DFT results

AlN, complex formed by an Al monovacancy and a Ga atom occupying an Al lattice site (VAl–GaAl), charge 0, spin 3/2, about Cs symmetry, nucleus: Al with 4 N at 1.87 to 1.89 Å, 1.88 Å from the atom with the most spin, mean of 2 alike / DD-PBE0 on HSE06 geometries / ²⁷Al nuclear quadrupole coupling constant (NQCC): 3.00 MHz / net spin within the atom's Voronoi cell: 0.003 electrons
corundum (Al2O3), Bi on Al's site, charge +1, spin 1/2, about C3 symmetry, nucleus: Al with 6 O at 1.80 to 1.98 Å, 2.96 Å from the atom with the most spin, mean of 3 alike / r²SCAN on HSE06 geometries / ²⁷Al nuclear quadrupole coupling constant (NQCC): -3.52 MHz / net spin within the atom's Voronoi cell: -0.002 electrons
HfZrO4 (space group Pc), Al on Hf's site next to Sc on Hf's site, polar orthorhombic phase, Hf and Zr in alternate (001) planes, charge -1, spin 1/2, about C1 symmetry, nucleus: Al with 6 O at 1.91 to 2.01 Å, part of the defect, 1.91 Å from the atom with the most spin / r²SCAN on HSE06 geometries (remark: this charge is never the stable one) / ²⁷Al nuclear quadrupole coupling constant (NQCC): -3.78 MHz / net spin within the atom's Voronoi cell: -0.009 electrons
GaN, complex formed by a Zn atom occupying a Ga lattice site and an Al atom occupying a Ga lattice site (ZnGa–AlGa), charge 0, spin 1/2, about C1 symmetry, nucleus: Al with 4 N at 1.86 to 1.91 Å, part of the defect, 3.83 Å from the atom with the most spin / r²SCAN on HSE06 geometries / ²⁷Al nuclear quadrupole coupling constant (NQCC): -2.65 MHz / net spin within the atom's Voronoi cell: 0.000 electrons
monoclinic ZrO2 (space group P21/c), complex formed by a C atom occupying an O lattice site and an Al atom occupying a Zr lattice site (CO–AlZr), charge 0, spin 1/2, on the O site with 3 Zr at a mean 2.09 Å, about C1 symmetry, nucleus: Al with 3 O at 1.78 to 1.89 Å and 1 C at 1.95 Å, part of the defect, 1.95 Å from the atom with the most spin / DD-PBE0 on HSE06 geometries (remark: this charge is never the stable one) / ²⁷Al nuclear quadrupole coupling constant (NQCC): -14.5 MHz / net spin within the atom's Voronoi cell: 0.006 electrons
h-BN, complex formed by an O atom occupying a N lattice site and an Al atom occupying a B lattice site (ON–AlB), at the measured lattice, charge 0, spin 1/2, about Cs symmetry, nucleus: Al with 3 N at 1.78 to 2.26 Å and 1 O at 1.88 Å, part of the defect, 2.34 Å from the atom with the most spin / r²SCAN on HSE06 geometries / ²⁷Al nuclear quadrupole coupling constant (NQCC): 17.9 MHz / net spin within the atom's Voronoi cell: 0.261 electrons
baddeleyite-type HfO2, complex formed by a Ta atom occupying a Hf lattice site and an Al atom occupying a Hf lattice site (TaHf–AlHf), charge -1, spin 1/2, about C1 symmetry, nucleus: Al with 6 O at 1.85 to 2.10 Å, part of the defect, 3.76 Å from the atom with the most spin / r²SCAN on HSE06 geometries / ²⁷Al nuclear quadrupole coupling constant (NQCC): -2.73 MHz / net spin within the atom's Voronoi cell: 0.001 electrons